DFT results

| compound | symmetry | system | functional | volume [Å3/atom] |
|---|---|---|---|---|
| InGa7P5As3 | Cm | +1% uniaxial strain along [010] | GFN1-xTB (tight binding) | 23.3 |
| Ge₃Si₅Ta₂W₂ | #6 | - | PET-MAD-S 1.6 (machine-learned potential) | 14.5 |